r2SCAN+rVV10 predicts that the etch step (*O)SiF3 + HF(g) + HF(g) → *OH + HF(g) + SiF4(g) (HF breaking the last Si-O back bond, with a second HF as the proton's relay; once the site has reacted with 2 HF) on α-quartz SiO2(10-10) with 7.6 vicinal silanols per nm² (1.31 nm² cell) has a newly formed O–H bond distance in the product state of 0.97 Å.